Calculated properties

cubic TaSBr (F-43m, #216)
functional: r2SCAN meta-GGA
formation energy: -1.1 eV atom⁻¹

triclinic Zr3Lu4O12 (P-1, #2)
functional: an optimally tuned hybrid (PBE-based, with a spin-orbit correction)
theoretical difference between the minimum direct gap and the fundamental gap with the optimally tuned hybrid functional: 0.12 eV